DFT-HSE06 predicts that a H<sub>i</sub> center in β-silicon nitride (charge 0, spin 1/2, about C3h symmetry, nucleus: N with 3 Si at 1.74 Å, 2.8 Å from the atom with the most spin, mean of 6 alike) (remark: this charge is never the stable one) has an isotropic ¹⁴N hyperfine coupling a of 0.20 MHz, an axial ¹⁴N hyperfine coupling b (A∥ = a + 2b) of 0.65 MHz, a quadrupole coupling eQVzz/h of ¹⁴N of -2.36 MHz, a field-gradient asymmetry η of 0.07, a net spin on the atom (in its Voronoi cell) of 0.008 electrons and a net p spin on the atom (in its PAW sphere) of 0.006 electrons.